According to HSE06 on r2SCAN geometries, an O atom (bonded to 3 In and 1 Ga; 3.10 Å from the defect) at an O vacancy (charge +2; the missing O was bonded to 2 Ga and 1 Zn; nearest metals Zn at 2.3 Å, Ga at 2.5 Å, Ga at 2.7 Å, In at 3.3 Å and Ga at 3.8 Å) in amorphous InGaZnO4 of low density (5.24 g/cm³) (remark: such values missed their lab check; a learned potential made the glass; includes a lasting rearrangement of the glass) has a quadrupole coupling C_Q of ¹⁷O of 3.67 MHz.